First-principles data

compound; space group; functional; result
cubic MgIrNiIn intermetallic; F-43m; r²SCAN; "density 10.64 g/cc; mean distance to the closest neighbouring atom 2.704 angstrom; a 6.245 angstrom; average Ir-site bond length (8 nearest neighbors) 2.704 angstrom"
AgCo4; I4/m; GGA-PBEsol; "density 9.814 g/cc; mean distance to the closest neighbouring atom 2.419 angstrom; a 5.673 angstrom; length of lattice vector c 3.614 angstrom; average Ag-site bond length (12 nearest neighbors) 2.570 angstrom"
TaRuNiSi3; R3m; r²SCAN; "density 7.807 g/cc; mean distance to the closest neighbouring atom 2.417 angstrom; a 3.934 angstrom; length of lattice vector c 20.23 angstrom; average Ta-site bond length (10 nearest neighbors) 2.678 angstrom"
trigonal Hg3 S4 Te2 Zn3; P3m1; r²SCAN; "density 6.408 g/cc; mean distance to the closest neighbouring atom 2.472 angstrom; a 4.122 angstrom; length of lattice vector c 20.81 angstrom; average Hg-site bond length (4 nearest neighbors) 2.678 angstrom"
Nb5Pb; Cmmm; r²SCAN; "density 9.851 g/cc; mean distance to the closest neighbouring atom 2.847 angstrom; a 4.676 angstrom; unit-cell parameter b 13.85 angstrom; length of lattice vector c 3.497 angstrom; average Pb-site bond length (14 nearest neighbors) 3.121 angstrom"
orthorhombic Hf5Pb intermetallic; Cmmm; r²SCAN; "density 13.59 g/cc; mean distance to the closest neighbouring atom 3.075 angstrom; a 4.387 angstrom; unit-cell parameter b 14.21 angstrom; length of lattice vector c 4.310 angstrom; average distance from the Hf site to the atoms in its nearest-neighbour shell 3.298 angstrom"
YbCoIn2; Cmcm; r²SCAN; "density 9.342 g/cc; mean distance to the closest neighbouring atom 2.728 angstrom; a 4.194 angstrom; unit-cell parameter b 10.24 angstrom; length of lattice vector c 7.644 angstrom; average Co-site bond length (9 nearest neighbors) 2.788 angstrom"
triclinic C46H44N6Se2; P-1; rVV10; "density 1.468 g/cc; mean distance to the closest neighbouring atom 1.162 angstrom; a 9.604 angstrom; unit-cell parameter b 9.994 angstrom; length of lattice vector c 10.89 angstrom; average distance from the Se site to the atoms in its nearest-neighbour shell 1.829 angstrom"
tetragonal Ti2FeCu9 intermetallic; P4/mmm; GGA-PBEsol; "density 8.107 g/cc; mean distance to the closest neighbouring atom 2.565 angstrom; a 3.688 angstrom; length of lattice vector c 10.90 angstrom; average Cu-site bond length (12 nearest neighbors) 2.595 angstrom"
tetragonal TaRh2Al5 intermetallic; I4/mmm; r²SCAN; "density 7.388 g/cc; mean distance to the closest neighbouring atom 2.574 angstrom; a 4.015 angstrom; length of lattice vector c 14.55 angstrom; average Rh-site bond length (12 nearest neighbors) 2.655 angstrom"
tetragonal ZrTi2Si3 (zirconium titanium silicide); I4/mmm; r²SCAN; "density 4.375 g/cc; mean distance to the closest neighbouring atom 2.548 angstrom; a 3.744 angstrom; length of lattice vector c 29.37 angstrom; average distance from the Ti site to the atoms in its nearest-neighbour shell 2.582 angstrom"
Cr5Ga2C3; R-3m; r²SCAN; "density 6.892 g/cc; mean distance to the closest neighbouring atom 2.090 angstrom; a 2.870 angstrom; length of lattice vector c 44.13 angstrom; average distance from the Cr site to the atoms in its nearest-neighbour shell 1.982 angstrom"